## Ti2TaAlC2 (#194)
LDA results
density of states N(E) averaged over approximately E_F ± 0.4 eV: 0.351 states/eV per atom

## Ti2TaNi6Pt3 (Pmm2), Cu substituting for Ni (site 6 of 6), 8.33% Cu
PBE results
density of states N(E) averaged over approximately E_F ± 0.4 eV: 0.688 states/eV per atom

## W2RuIrO8 (#35)
AM05 results
remark: doubtful
density of states N(E) averaged over approximately E_F ± 0.4 eV: 0.361 states/eV per atom

## Fe3CoNi8 (#10)
LDA results
density of states N(E) averaged over approximately E_F ± 0.4 eV: 0.884 states/eV per atom
spin polarization P close to the Fermi level: -46.83 %
highest spin moment of any atom: 2.703 μ_B

## CuBr2 (C2/m), Al substituting for Cu, under -0.8% of biaxial strain in the (001) plane, 8.33% Al
PBE+D3 results
remark: doubtful: the average over energy may be far from the value at the Fermi level itself, and can even change the other way
density of states N(E) averaged over approximately E_F ± 0.4 eV: 0.636 states/eV per atom

## SnSi7C4Ge4 (#156)
PBEsol results
density of states N(E) averaged over approximately E_F ± 0.4 eV: 0.146 states/eV per atom

## B2 NiAl, point defect Ga_Al, x_Ga = 25%
SCAN results
density of states N(E) averaged over approximately E_F ± 0.4 eV: 0.444 states/eV per atom

## Hf5Zr2NbN8 (#6), point defect O_N (site 4 of 8), x_O = 12.5%
PBEsol results
density of states N(E) averaged over approximately E_F ± 0.4 eV: 0.308 states/eV per atom